DFT results

Calculations on a vacancy–Si defect pair (V_O–Si_Hf) in ordered Hf₀.₅Zr₀.₅O₂ in No. 7 (O site, CN = 2 Hf + 1 Zr, ⟨d⟩ = 2.11 Å, M = 1 μB (q = +1) and 0 μB (q = 0), metastable geometry for q = +1) with HISS + one-dimensional multiphonon theory with HSE06 coupling (remark: it has rearranged away from the named sites; one charge is never the lowest (negative U); other routes probably dominate; depends on where the coupling is taken; such values missed their lab check badly, and real capture can be far faster) yield a direct multiphonon capture cross-section at 300 K (electron capture at charge +1) of 1.3e-17 cm².
With HISS + one-dimensional multiphonon theory with HSE06 coupling, we obtain for interstitial H next to interstitial O in β-Ga2O3 in C2/m (net spin 1 μB at charge +2 and 0 μB at charge +1) (remark: the pair isn't bound at some charges; other routes probably dominate; such values missed their lab check badly, and real capture can be far faster) a direct multiphonon capture cross-section at 300 K (electron capture at charge +2) of 6.1e-22 cm².
With HISS + one-dimensional multiphonon theory with HSE06 coupling, we obtain for a N–B defect pair (N_Si–B_Si) in c-silicon (net magnetization 0 μB (q = 0), 1 μB (q = -1)) (remark: such values missed their lab check badly, and real capture can be far faster) a direct multiphonon capture cross-section at 300 K (electron capture at charge 0) of 9.7e-15 cm².
With HSE06 + one-dimensional multiphonon theory, we obtain for a P–Ge defect pair (P_Si–Ge_Si) in beta-silicon nitride (net magnetization 1 μB (q = 0), 0 μB (q = -1), metastable geometry for q = 0) (remark: one charge is never the lowest (negative U); it has rearranged away from the named sites; the carrier changes its orbital on the way; one vibration describes it poorly; near or past the s-wave limit, so it only shows fast capture; such values missed their lab check badly, and real capture can be far faster) a direct multiphonon capture cross-section at 300 K (electron capture at charge 0) of 5.2e-14 cm², a direct multiphonon capture cross-section at 150 K (electron capture at charge 0) of 7.7e-14 cm², a direct multiphonon capture cross-section at 450 K (electron capture at charge 0) of 4e-14 cm², a direct multiphonon capture coefficient at 300 K (electron capture at charge 0) of 7.2e-07 cm³/s and an activation energy of the capture cross-section near 300 K (electron capture at charge 0) of -0.02 eV.
Calculations on substitutional Cr on the Si site (Cr_Si) in orthorhombic disilicon dinitride oxide in No. 36 (net magnetization 2 μB (q = 0), 3 μB (q = -1)) with r2SCAN + one-dimensional multiphonon theory with HSE06 coupling (remark: from an extrapolated curve; such values missed their lab check badly, and real capture can be far faster) yield a direct multiphonon capture cross-section at 300 K (electron capture at charge 0) of 1.7e-19 cm².
Calculations on Mg on Hf's site next to a vacancy of O in monoclinic HfO2 in P21/c (on the O site with 3 Hf neighbours at a mean 2.08 Å, net spin 1 μB at charge -1 and 0 μB at charge -2, in a metastable form at charge -2) with r2SCAN + one-dimensional multiphonon theory with HSE06 coupling (remark: such values missed their lab check badly, and real capture can be far faster) yield a direct multiphonon capture cross-section at 300 K (electron capture at charge -1) of 4.3e-19 cm².
Calculations on a vacancy–La defect pair (V_O–La_Al) in alpha-alumina (net magnetization 0 μB (q = +2), 1 μB (q = +1), metastable geometry for q = +1) with HSE06 + one-dimensional multiphonon theory (remark: from an extrapolated curve; other routes probably dominate; such values missed their lab check badly, and real capture can be far faster) yield a direct multiphonon capture cross-section at 300 K (electron capture at charge +2) of 2.5e-21 cm², a direct multiphonon capture cross-section at 150 K (electron capture at charge +2) of 1.2e-21 cm², a direct multiphonon capture cross-section at 450 K (electron capture at charge +2) of 1.2e-20 cm², a direct multiphonon capture coefficient at 300 K (electron capture at charge +2) of 4.8e-14 cm³/s and an activation energy of the capture cross-section near 300 K (electron capture at charge +2) of 0.07 eV.
With HISS + one-dimensional multiphonon theory with HSE06 coupling, we obtain for a vacancy–B defect pair (V_Si–B_C) in 4H-silicon carbide (h site of Si, k site of C, net magnetization 1 μB in the 0 charge state and 2 μB in the -1 charge state, 0 charge state in a metastable structure) (remark: the same atoms are lower as another defect; may be a broken-symmetry spin state; from an extrapolated curve; other routes probably dominate; such values missed their lab check badly, and real capture can be far faster) a direct multiphonon capture cross-section at 300 K (hole capture at charge -1) of 1e-19 cm².
With r2SCAN + one-dimensional multiphonon theory with HSE06 coupling, we obtain for substitutional Re on the Ti site (Re_Ti) in tetragonal strontium titanate in No. 140 (net magnetization 2 μB (q = +1), 3 μB (q = 0)) (remark: the carrier changes its orbital on the way; depends on the cell's size; may include a distortion of the host itself; from an extrapolated curve; such values missed their lab check badly, and real capture can be far faster) a direct multiphonon capture cross-section at 300 K (hole capture at charge 0) of 3.1e-19 cm².
Calculations on substitutional Os on the Ga site (Os_Ga) in zincblende gallium arsenide in No. 216 (net magnetization 0 μB (q = +1), 1 μB (q = 0)) with HSE06 + one-dimensional multiphonon theory (remark: from an extrapolated curve; other routes probably dominate; such values missed their lab check badly, and real capture can be far faster) yield a direct multiphonon capture cross-section at 300 K (electron capture at charge +1) of 3e-19 cm², a direct multiphonon capture cross-section at 150 K (electron capture at charge +1) of 2.6e-21 cm², a direct multiphonon capture cross-section at 450 K (electron capture at charge +1) of 3.5e-18 cm², a direct multiphonon capture coefficient at 300 K (electron capture at charge +1) of 1.4e-11 cm³/s and an activation energy of the capture cross-section near 300 K (electron capture at charge +1) of 0.17 eV.
Calculations on substitutional Ti on the Ga site (Ti_Ga) in zincblende gallium antimonide in No. 216 (net magnetization 1 μB (q = 0), 2 μB (q = -1)) with DD-r2SCAN + one-dimensional multiphonon theory with HSE06 coupling (remark: other routes probably dominate; such values missed their lab check badly, and real capture can be far faster) yield a direct multiphonon capture cross-section at 300 K (electron capture at charge 0) of 7e-19 cm².
Calculations on substitutional Ti on the Zn site (Ti_Zn) in zincblende zinc selenide in No. 216 (net magnetization 1 μB (q = +1), 2 μB (q = 0)) with r2SCAN + one-dimensional multiphonon theory with HSE06 coupling (remark: other routes probably dominate; depends on where the coupling is taken; such values missed their lab check badly, and real capture can be far faster) yield a direct multiphonon capture cross-section at 300 K (electron capture at charge +1) of 2.1e-18 cm².
With HISS + one-dimensional multiphonon theory with HSE06 coupling, we obtain for a vacancy of Al in zinc-blende AlAs in F-43m (net spin 1 μB at charge -2 and 0 μB at charge -3) (remark: such values missed their lab check badly, and real capture can be far faster) a direct multiphonon capture cross-section at 300 K (electron capture at charge -2) of 1.2e-20 cm².
Calculations on a Li–N defect pair (Liᵢ–N_O) in α-quartz silica (net magnetization 1 μB (q = +1), 0 μB (q = 0)) with HSE06 + one-dimensional multiphonon theory (remark: such values missed their lab check badly, and real capture can be far faster) yield a direct multiphonon capture cross-section at 300 K (hole capture at charge 0) of 3.5e-18 cm², a direct multiphonon capture cross-section at 150 K (hole capture at charge 0) of 3.3e-18 cm², a direct multiphonon capture cross-section at 450 K (hole capture at charge 0) of 4.7e-18 cm², a direct multiphonon capture coefficient at 300 K (hole capture at charge 0) of 2e-11 cm³/s and an activation energy of the capture cross-section near 300 K (hole capture at charge 0) of 0.01 eV.
With DD-r2SCAN + one-dimensional multiphonon theory with HSE06 coupling, we obtain for a vacancy–Mg defect pair (V_Zn–Mg_Zn) in monoclinic IGZO in No. 10 (no cation disorder, net spin moment per supercell 1 μB in charge state -1 and 0 μB in charge state -2) (remark: one charge is never the lowest (negative U); the carrier changes its orbital on the way; such values missed their lab check badly, and real capture can be far faster) a direct multiphonon capture cross-section at 300 K (electron capture at charge -1) of 2.5e-19 cm².
With DD-r2SCAN + one-dimensional multiphonon theory with HSE06 coupling, we obtain for substitutional Tc on the Sn site (Tc_Sn) in rutile tin dioxide (net magnetization 2 μB (q = +1), 3 μB (q = 0)) (remark: from an extrapolated curve; depends on where the coupling is taken; such values missed their lab check badly, and real capture can be far faster) a direct multiphonon capture cross-section at 300 K (hole capture at charge 0) of 9.6e-21 cm².
Calculations on As on O's site in wurtzite ZnO in P63mc (net spin 2 μB at charge +1 and 1 μB at charge 0) with HISS + one-dimensional multiphonon theory with HSE06 coupling (remark: the carrier changes its orbital on the way; from an extrapolated curve; other routes probably dominate; such values missed their lab check badly, and real capture can be far faster) yield a direct multiphonon capture cross-section at 300 K (electron capture at charge +1) of 6.1e-18 cm².
With HISS + one-dimensional multiphonon theory with HSE06 coupling, we obtain for B on the N site (B_N) in cubic boron nitride in No. 216 (net magnetization 0 μB (q = +4), 1 μB (q = +3)) (remark: one charge is never the lowest (negative U); an unsure charge correction; the repulsion is overstated; such values missed their lab check badly, and real capture can be far faster) a direct multiphonon capture cross-section at 300 K (hole capture at charge +3) of 1.1e-23 cm².
Calculations on a H–Ti defect pair (Hᵢ–Ti_Al) in wurtzite aluminum nitride (net magnetization 1 μB (q = +1), 0 μB (q = 0), metastable geometry for q = +1) with r2SCAN + one-dimensional multiphonon theory with HSE06 coupling (remark: one charge is never the lowest (negative U); such values missed their lab check badly, and real capture can be far faster) yield a direct multiphonon capture cross-section at 300 K (hole capture at charge 0) of 8e-16 cm².
With DD-r2SCAN + one-dimensional multiphonon theory with HSE06 coupling, we obtain for Ge on Ga's site next to interstitial N in wurtzite GaN in P63mc (net spin 2 μB at charge +2 and 1 μB at charge +1) (remark: the pair isn't bound at some charges; such values missed their lab check badly, and real capture can be far faster) a direct multiphonon capture cross-section at 300 K (hole capture at charge +1) of 4.7e-20 cm².
Calculations on substitutional Sb on the La site (Sb_La) in hexagonal lanthanum oxide (net magnetization 1 μB (q = -1), 0 μB (q = -2), metastable geometry for q = -1) with DD-r2SCAN + one-dimensional multiphonon theory with HSE06 coupling (remark: one charge is never the lowest (negative U); from an extrapolated curve; depends on where the coupling is taken; such values missed their lab check badly, and real capture can be far faster) yield a direct multiphonon capture cross-section at 300 K (electron capture at charge -1) of 4.2e-19 cm².
Calculations on a Be-vacancy complex (V_C–Be_C) in cubic diamond (carbon) (net magnetization 1 μB (q = +1), 0 μB (q = 0)) with HISS + one-dimensional multiphonon theory with HSE06 coupling (remark: such values missed their lab check badly, and real capture can be far faster) yield a direct multiphonon capture cross-section at 300 K (hole capture at charge 0) of 9.8e-17 cm².
With r2SCAN + one-dimensional multiphonon theory with HSE06 coupling, we obtain for Ga on In's site next to a vacancy of In in bixbyite In2O3 in Ia-3 (on the In site with 6 O neighbours at a mean 2.19 Å and the In site with 6 O neighbours at a mean 2.19 Å, net spin 2 μB at charge +1 and 1 μB at charge 0) (remark: the same atoms are lower as another defect; other routes probably dominate; such values missed their lab check badly, and real capture can be far faster) a direct multiphonon capture cross-section at 300 K (electron capture at charge +1) of 2.1e-18 cm².
Calculations on N on O's site in α-quartz GeO2 in P3121 (net spin 2 μB at charge +1 and 1 μB at charge 0) with r2SCAN + one-dimensional multiphonon theory with HSE06 coupling (remark: the same atoms are lower as another defect; from an extrapolated curve; such values missed their lab check badly, and real capture can be far faster) yield a direct multiphonon capture cross-section at 300 K (hole capture at charge 0) of 8.2e-16 cm².